Computed values

Task: estimate the DFT-r2SCAN result for a neutral Zn vacancy in ZnSnP2 (Cm).
Answer: ΔM_tot per vacancy 0.00 μ_B

Task: estimate the DFT-r2SCAN result for Fe2TcIn (Cmcm).
Answer: V/N 15.8 Å3/atom

Q: What does DFT-HSE06 give for InGeSiSb (Cc)?
A: The calculated direct band gap is 0.78 eV.

Q: What does r2SCAN+rVV10 give for MgIn2SnN4 (I-4)?
A: The formation enthalpy is -0.34 eV atom⁻¹.

Q: What does DFT-r2SCAN give for ZnGeB2O6(01-12) (R-3)?
A: The E_surf is 1.02 J/m^2.

Q: What does DFT-PBEsol give for SnPt5CsTe2 (Cmmm)?
A: The V/N is 23.0 Å3/atom.

Task: estimate the DFT-r2SCAN result for the (110) surface of BaPtSi3 (I4mm).
Answer: E_surf 0.81 J/m^2

Q: What does DFT-r2SCAN give for Rb2Hg3C22 (P2/m)?
A: The calculated electronic band gap is 0.00 eV.

Q: What does r2SCANh give for Cu23BiAgAs7S32 (P-42m)?
A: The formation enthalpy is -0.30 eV atom⁻¹.

Task: estimate the DFT-HSE06 result for SnAl2ZnSb4 (I-4).
Answer: calculated electronic band gap 0.85 eV

Task: estimate the DFT-r2SCAN result for Zr2ScSrN4 (R-3m).
Answer: shear modulus 142 GPa and modulus of elasticity 343 GPa

Task: estimate the DFT-r2SCAN result for CdPdSb (F-43m).
Answer: shear modulus 24 GPa and modulus of elasticity 66 GPa